[r2SCAN+SOC] Ta3MoAs4P4 (Cm, no. 8), W-for-Ta substitution (W_Ta) (next to 5 As, 3 P and 3 Ta), substituted fraction x = 1/9 (remark: doubtful: it includes the strain energy of another functional's geometry): substitution energy E_sub = 1.35 eV
[DFT-PBEsol] Ti2AlC MAX phase, Ge-for-C substitution (Ge_C), substituted fraction x = 1/8: substitution energy E_sub = 3.91 eV
[DFT-r2SCAN] Fr2ScInBr6 (Fm-3m, no. 225), Zn-for-In substitution (Zn_In), substituted fraction x = 1/4 (remark: doubtful): substitution energy E_sub = 1.43 eV
[SevenNet-0 (machine-learned potential)] chalcopyrite CuGaSe2 (I-42d), Ta substituting for Ga, 1 in 10: substitution energy E_sub = 1.14 eV
[r2SCAN+SOC] Ti4ZnGeC2 (P-6m2, no. 187), F-for-C substitution (F_C), substituted fraction x = 1/8 (remark: doubtful: it includes the strain energy of another functional's geometry): substitution energy E_sub = -1.14 eV
[PET-OMat-S (machine-learned potential)] Pt2In3 (P-3m1), Ru substituting for In (6-fold site), 1 in 18: substitution energy E_sub = 2.21 eV
[rev-vdW-DF2] AgSn5 (Fmmm, no. 69), In-for-Ag substitution (In_Ag), substituted fraction x = 1/4 (remark: doubtful: it includes the strain energy of another functional's geometry): substitution energy E_sub = 0.11 eV
[WC] Ag5Al2 (P-1, no. 2), Ga-for-Al substitution (Ga_Al), substituted fraction x = 1/8 (remark: doubtful: it includes the strain energy of another functional's geometry): substitution energy E_sub = 0.26 eV
[mBEEF] Pt3Ge2Si2 (P-1, no. 2), Sb-for-Ge substitution (Sb_Ge), substituted fraction x = 1/10 (remark: doubtful: it includes the strain energy of another functional's geometry): substitution energy E_sub = 0.42 eV
[SOGGA] chalcopyrite AgAlSe2 (I-42d), Cd substituting for Ag, 1 in 10: substitution energy E_sub = 0.65 eV
[r2SCAN+D3(BJ)-ATM] NaBaScSi2O7 (P2_1/m, no. 11), N-for-O substitution (N_O) (site 1 of 5), substituted fraction x = 1/14: substitution energy E_sub = 5.02 eV
[r2SCAN-L] Ti2GaC MAX phase, Mo-for-Ti substitution (Mo_Ti), substituted fraction x = 1/16 (remark: doubtful: it includes the strain energy of another functional's geometry): substitution energy E_sub = 0.80 eV
[OFR2] K2TcF6 (P-3, no. 147), Na-for-K substitution (Na_K), substituted fraction x = 1/6 (remark: doubtful: it includes the strain energy of another functional's geometry): substitution energy E_sub = 0.73 eV
[DFT-PBEsol] SrMgPdZn (R3m, no. 160), Ca-for-Sr substitution (Ca_Sr), substituted fraction x = 1/13: substitution energy E_sub = 0.05 eV
[DFT-HSE06] MgCd2Te3 (Cc, no. 9), Ga-for-Cd substitution (Ga_Cd) (site 2 of 2), substituted fraction x = 1/12 (remark: doubtful): substitution energy E_sub = 1.40 eV
[BEEF-vdW] La5CoSn (P4/mmm), Au substituting for Co, 1 in 4 (remark: doubtful: it includes the strain energy of another functional's geometry): substitution energy E_sub = -1.08 eV
[DFT (LDA)] Ta2PdS6 (C2/m, no. 12), C-for-S substitution (C_S) (site 3 of 3), substituted fraction x = 1/18 (remark: doubtful: it includes the strain energy of another functional's geometry): substitution energy E_sub = 4.02 eV
[DFT-PBEsol] La3Pd4Ge4 (C2/m), As substituting for Ge (5-fold site), 1 in 12: substitution energy E_sub = -0.31 eV
[SevenNet-l3i5 (machine-learned potential)] Pb3SnSSe3 (Pmm2, no. 25), Cl-for-Se substitution (Cl_Se) (site 2 of 3), substituted fraction x = 1/12: substitution energy E_sub = -0.48 eV
[r2SCAN+SOC] Ca3LaPd4 (P4/mmm, no. 123), Sr-for-La substitution (Sr_La), substituted fraction x = 1/4 (remark: doubtful: it includes the strain energy of another functional's geometry): substitution energy E_sub = 0.53 eV
[DFT-HSE06] Ir3Ni5Si8 (Cm, no. 8), Ru-for-Ir substitution (Ru_Ir) (6-fold site), substituted fraction x = 1/6: substitution energy E_sub = 0.27 eV
[DFT-HSE06] CaHfGeO5 (C2/c, no. 15), N-for-O substitution (N_O) (site 1 of 3), substituted fraction x = 1/20: substitution energy E_sub = 5.68 eV
[DFT-HSE06] MgZnS2 (Pna2_1, no. 33), Se-for-S substitution (Se_S) (site 2 of 2), substituted fraction x = 1/16 (remark: doubtful: it includes the strain energy of another functional's geometry): substitution energy E_sub = 0.25 eV
[DFT-PBEsol] HfRh3B (Pm-3m), Sc substituting for Hf, 1 in 7: substitution energy E_sub = -0.17 eV